DFT results

Formula  Space group  System  measured  Theory  Result
tetragonal CoGdGe3  I4mm  constrained to the LaCoGe3 lattice  -  optB86b-vdW+U+SOC  DOS within ~0.2 eV of EF 0.342 states/eV per atom; maximum local spin moment 6.859 Bohr magnetons; maximum absolute m_orb over all atomic sites 0.004 Bohr magnetons
tetragonal AgAu5Sb  P4/mmm  -  -  PBEsol+SOC  DOS within ~0.2 eV of EF 0.430 states/eV per atom
CoPt3  P4/nmm  on the lattice of CoMn3  CoPt3 (phase not stated): magnetic anisotropy constant 0.38 MJ/m³ (uniaxial perpendicular Ku, polycrystalline MBE film grown on silica at 300 C)  DFT-LDA  DOS within ~0.2 eV of EF 1.099 states/eV per atom; spin polarization P close to the Fermi level -11.51 %; magnetocrystalline anisotropy energy (positive for an easy axis) -0.016 meV atom⁻¹; magnetocrystalline anisotropy constant K (K > 0 for an easy axis) -0.251 MJ/m³; orbital moment of the most magnetic element 0.011 Bohr magnetons
cubic Sn2Ir  Fm-3m  +1.5% biaxial strain parallel to (110)  -  DFT (PBEsol)  DOS within ~0.2 eV of EF 0.433 states/eV per atom; average electron speed at the Fermi level 7.336 10⁵ m/s; E_strain 3.598 meV atom⁻¹; mean in-plane normal stress in the tension-positive convention 2.178 GPa
tetragonal BiAg3Se4  I-42m  -  -  DFT (PBEsol)  DOS within ~0.2 eV of EF 0.558 states/eV per atom
trigonal Sn2CuCo  P-3m1  -  -  DFT-LDA  DOS within ~0.2 eV of EF 0.633 states/eV per atom; average electron speed at the Fermi level 5.650 10⁵ m/s
monoclinic PtPd2C2  C2  -4.5% biaxial strain parallel to (010)  -  LAK  DOS within ~0.2 eV of EF 0.369 states/eV per atom
tetragonal InAg4Ba2Si3  P-4m2  -  -  DFT (PBEsol)  DOS within ~0.2 eV of EF 0.482 states/eV per atom; G_Hill 33.09 GPa; Hill-averaged Young's modulus 85.79 GPa; C11 116.7 GPa; C12 33.65 GPa; C13 56.64 GPa
monoclinic NiCoZr2Si2  C2/m  uniaxial [100] strain of +0.75%  -  HSE06 hybrid DFT  DOS within ~0.2 eV of EF 0.374 states/eV per atom; E_strain 0.706 meV atom⁻¹; longitudinal stress in uniaxial tension (+) or compression (−) 2.046 GPa
Sc6RuSe2  P-62m  -  -  SCAN  DOS within ~0.2 eV of EF 0.912 states/eV per atom
rhombohedral Cu2Pt3  R-3m  -  -  DFT-LDA  DOS within ~0.2 eV of EF 0.838 states/eV per atom
monoclinic Au3Co3Fe  Cm  uniaxial [100] strain of -1.5%  -  DFT (PBEsol)  DOS within ~0.2 eV of EF 0.829 states/eV per atom; spin polarization P close to the Fermi level -60.24 %; maximum local spin moment 2.729 Bohr magnetons; E_strain 0.701 meV atom⁻¹; longitudinal stress in uniaxial tension (+) or compression (−) -1.204 GPa
tetragonal GaCr2Ta  P4/mmm  -  -  SCAN  DOS within ~0.2 eV of EF 0.564 states/eV per atom; average electron speed at the Fermi level 3.494 10⁵ m/s; spin polarization P close to the Fermi level -51.31 %; maximum local spin moment 2.203 Bohr magnetons
tetragonal Ru5Nb3Ti2  P4/mmm  +3% shear, axes [001] and [110]  -  HISS  DOS within ~0.2 eV of EF 0.453 states/eV per atom; E_strain 4.660 meV atom⁻¹; shear stress σs 3.313 GPa
Cu4GaGe3  R3  -  -  r2SCAN meta-GGA  DOS within ~0.2 eV of EF 0.305 states/eV per atom
orthorhombic Ta3B4  Immm  -1.2% biaxial strain parallel to (001)  -  SCAN+rVV10  DOS within ~0.2 eV of EF 0.242 states/eV per atom; E_strain 6.237 meV atom⁻¹; mean in-plane normal stress in the tension-positive convention -8.118 GPa